Computed values

- BaBr2·2H2O (C2/c, no. 15): DFT (r2SCAN) elastic constant (C44) 15.0 GPa, elastic constant (C55) 15.6 GPa, elastic constant (C66) 15.7 GPa, elastic constant (C15) 8.3 GPa, elastic constant (C25) 2.0 GPa, elastic constant (C35) -6.7 GPa
- TiV2Te6 (titanium vanadium telluride) (P-1, no. 2): r2SCAN+rVV10 elastic constant (C45) -3.5 GPa, elastic constant (C46) -1.5 GPa, elastic constant (C56) 0.8 GPa
- Pd6AuIn (C2/m): DFT (r2SCAN) elastic constant (C46) 0.1 GPa
- BaSrAg5Al5 intermetallic (Amm2, no. 38): DFT (r2SCAN) elastic constant (C44) 27.7 GPa, elastic constant (C55) 46.8 GPa, elastic constant (C66) 33.8 GPa
- C12H12N2O2 (P21/c, no. 14): r2SCAN+rVV10 elastic constant (C46) 2.0 GPa
- SrLaAgS3 (strontium lanthanum silver sulfide) (C2/m, no. 12): r2SCAN+rVV10 elastic constant (C46) -2.9 GPa
- Ti5Ru6Sb (titanium ruthenium antimonide) (Immm, no. 71): DFT (r2SCAN) elastic constant (C44) 112 GPa, elastic constant (C55) 144 GPa, elastic constant (C66) 112 GPa
- C12H8O4Pb (C2/c, no. 15): r2SCAN+rVV10 elastic constant (C46) 4.7 GPa
- Ti2PdAl intermetallic (P4/mmm, no. 123): DFT (r2SCAN) elastic constant (C11) 158 GPa, elastic constant (C12) 136 GPa, elastic constant (C13) 112 GPa, elastic constant (C33) 213 GPa, elastic constant (C44) 88.4 GPa, elastic constant (C66) 82.4 GPa
- ScFe4Ga intermetallic (F-43m, no. 216): DFT (r2SCAN) elastic constant (C11) 148 GPa, elastic constant (C12) 69.6 GPa, elastic constant (C44) 79.5 GPa
- HfTi2Ga4 intermetallic (I4/mmm, no. 139): DFT (r2SCAN) elastic constant (C11) 229 GPa, elastic constant (C12) 108 GPa, elastic constant (C13) 68.4 GPa, elastic constant (C33) 199 GPa, elastic constant (C44) 63.2 GPa, elastic constant (C66) 129 GPa
- Sc2Zr3Al3 intermetallic (Pm, no. 6): DFT (r2SCAN) elastic constant (C11) 168 GPa, elastic constant (C12) 48.0 GPa, elastic constant (C13) 42.3 GPa, elastic constant (C22) 163 GPa, elastic constant (C23) 67.8 GPa, elastic constant (C33) 158 GPa
- ternary skutterudite Ge3Ir2S3: DFT (r2SCAN) elastic constant (C15) 0.0 GPa
- Pt3GeBi2 (Cmcm, no. 63): DFT (r2SCAN) elastic constant (C11) 138 GPa, elastic constant (C12) 106 GPa, elastic constant (C13) 87.2 GPa, elastic constant (C22) 178 GPa, elastic constant (C23) 108 GPa, elastic constant (C33) 235 GPa
- LaCuAg intermetallic (C2/m, no. 12): DFT (r2SCAN) elastic constant (C44) 27.6 GPa, elastic constant (C55) 18.0 GPa, elastic constant (C66) 24.8 GPa, elastic constant (C15) 4.3 GPa, elastic constant (C25) 6.6 GPa, elastic constant (C35) -2.1 GPa
- Ca2SnS (calcium tin sulfide) (R-3m, no. 166): r2SCAN+rVV10 elastic constant (C11) 78.9 GPa, elastic constant (C12) 27.7 GPa, elastic constant (C13) 28.1 GPa, elastic constant (C33) 116 GPa, elastic constant (C44) 39.8 GPa, elastic constant (C14) 14.6 GPa
- DyTaO4 (dysprosium tantalate) (P2/c, no. 13): DFT (r2SCAN) elastic constant (C44) 66.7 GPa, elastic constant (C55) 77.6 GPa, elastic constant (C66) 76.7 GPa, elastic constant (C15) 20.0 GPa, elastic constant (C25) -7.2 GPa, elastic constant (C35) 13.2 GPa
- Ta3CSb (Cmcm, no. 63): DFT (r2SCAN) elastic constant (C44) 70.7 GPa, elastic constant (C55) 90.6 GPa, elastic constant (C66) 116 GPa
- Ba2In5Ga3 (P-4m2): DFT (r2SCAN) elastic constant (C11) 64.7 GPa, elastic constant (C12) 35.6 GPa, elastic constant (C13) 29.8 GPa, elastic constant (C33) 80.1 GPa, elastic constant (C44) 23.1 GPa, elastic constant (C66) 28.3 GPa
- Cs2Se3 (cesium selenide) (Cmc21, no. 36): r2SCAN+rVV10 elastic constant (C11) 22.8 GPa, elastic constant (C12) 13.6 GPa, elastic constant (C13) 8.3 GPa, elastic constant (C22) 25.7 GPa, elastic constant (C23) 9.9 GPa, elastic constant (C33) 20.9 GPa
- Pd5B2 (C2/c): DFT (r2SCAN) elastic constant (C11) 263 GPa, elastic constant (C12) 166 GPa, elastic constant (C13) 132 GPa, elastic constant (C22) 274 GPa, elastic constant (C23) 177 GPa, elastic constant (C33) 307 GPa
- Sr3Rh4Bi4 intermetallic (I-43m, no. 217): r2SCAN+rVV10 elastic constant (C11) 104 GPa, elastic constant (C12) 68.6 GPa, elastic constant (C44) 26.8 GPa
- Zr2InSb2 (P4/mbm): DFT (r2SCAN) (remark: elastically unstable) elastic constant (C11) 56.7 GPa, elastic constant (C12) 158 GPa, elastic constant (C13) 55.8 GPa, elastic constant (C33) 158 GPa, elastic constant (C44) 52.4 GPa, elastic constant (C66) 19.6 GPa
- La2IrS5 (Pbam): DFT (r2SCAN) elastic constant (C44) 40.8 GPa, elastic constant (C55) 47.0 GPa, elastic constant (C66) 25.4 GPa
- Pb(NH3)2Br2 (C2/m, no. 12): r2SCAN+rVV10 elastic constant (C11) 18.2 GPa, elastic constant (C12) 11.8 GPa, elastic constant (C13) 11.8 GPa, elastic constant (C22) 25.6 GPa, elastic constant (C23) 10.6 GPa, elastic constant (C33) 14.5 GPa
- Cs2NaScSb2 (cesium sodium scandium antimonide) (Ibam, no. 72): r2SCAN+rVV10 elastic constant (C44) 4.8 GPa, elastic constant (C55) 14.3 GPa, elastic constant (C66) 4.8 GPa
- Ir2Cu3Zn3 intermetallic (Pmmm, no. 47): DFT (r2SCAN) elastic constant (C11) 316 GPa, elastic constant (C12) 72.9 GPa, elastic constant (C13) 184 GPa, elastic constant (C22) 306 GPa, elastic constant (C23) 176 GPa, elastic constant (C33) 221 GPa
- Sr4N2S (Cmcm, no. 63): DFT (r2SCAN) elastic constant (C44) 28.6 GPa, elastic constant (C55) 22.5 GPa, elastic constant (C66) 29.8 GPa
- C12H18Cd3N12O2S4 (P-1, no. 2): r2SCAN+rVV10 elastic constant (C11) 49.3 GPa, elastic constant (C12) 8.9 GPa, elastic constant (C13) 5.3 GPa, elastic constant (C22) 17.7 GPa, elastic constant (C23) 6.5 GPa, elastic constant (C33) 32.1 GPa
- ZrFeCo (Imma): DFT (r2SCAN) elastic constant (C11) 230 GPa, elastic constant (C12) 74.7 GPa, elastic constant (C13) 121 GPa, elastic constant (C22) 259 GPa, elastic constant (C23) 105 GPa, elastic constant (C33) 226 GPa
- HgBi2 intermetallic (C2/c, no. 15): r2SCAN+rVV10 elastic constant (C11) 62.1 GPa, elastic constant (C12) 15.2 GPa, elastic constant (C13) 35.3 GPa, elastic constant (C22) 96.1 GPa, elastic constant (C23) 29.3 GPa, elastic constant (C33) 58.0 GPa
- Y2Pt3GaSi4 (yttrium platinum gallium silicide) (P-4m2, no. 115): DFT (r2SCAN) elastic constant (C11) 204 GPa, elastic constant (C12) 92.2 GPa, elastic constant (C13) 140 GPa, elastic constant (C33) 203 GPa, elastic constant (C66) 44.7 GPa